Calculated properties

| Compound | Symmetry | System | Theory | Remark | Result |
|---|---|---|---|---|---|
| Y$_4$AuAl$_{12}$ | #229 | (1 0 0) facet, terminated by AuAl$_8$ over Al | DFT (r2SCAN) | - | work function Φ 4.27 eV |
| Zn2GeSiN4 | P21 | Si vacancy, in equilibrium with the phases into which the crystal would decompose | r2SCAN with HSE06 band edges | further charges may be stable | formation energy at the VBM for charge state -4 19.94 eV |
| 2H-MoS2 | P63/mmc | C on S's site next to a vacancy of S | hybrid DFT (HSE06) | shallow levels aren't counted | highest stable charge state 0 e; lowest stable charge state -2 e |
| zinc-blende SiGe | F-43m | P on Si's site next to a vacancy of Ge, an ordered alloy | hybrid DFT (HSE06) | P_Si–v_Ge(-2) can rearrange into a lower defect; P_Si(+1) can rearrange into a lower defect; v_Ge(-3) can rearrange into a lower defect | pairing energy (positive if bound) for Fermi level at the conduction band minimum 1.59 eV |